Simulation summary

CoCl2, two-dimensional crystal, -1.5% uniaxial strain along a shortest lattice vector by r²SCAN -> conduction band minimum below the vacuum level 5.39 eV
tetragonal RhSr2O4 (I4/mmm), at 3 GPa by PBE -> average volume per atom 13.7 Å³/atom
YSc2Al2N5 (R3m) by revPBE -> calculated band gap Eg 0.22 eV
rhombohedral Co3OsZr2 (R-3m) by MACE-MPA-0 (machine-learned potential) -> Voigt–Reuss–Hill shear modulus 60.68 GPa, VRH-averaged elastic modulus E 164.5 GPa, elastic stiffness constant C11 267.8 GPa, elastic stiffness constant C12 144.1 GPa, elastic stiffness constant C13 150.5 GPa, elastic stiffness constant C33 277.2 GPa
tetragonal NbAs (I41md) by optB86b-vdW -> wavenumber of the lowest-lying optical phonon at the Brillouin zone centre (negative if imaginary) 143.8 1/cm
orthorhombic Ga3N2As (Imm2) by PBEsol -> average volume per atom 14.4 Å³/atom
orthorhombic In3GaSbBi3 (Pmm2), -1% uniaxial strain along [100] by PBEsol -> average volume per atom 27.8 Å³/atom
monoclinic In5P3As2 (Cm), -0.5% uniaxial strain along [001] by r²SCAN -> average volume per atom 26.7 Å³/atom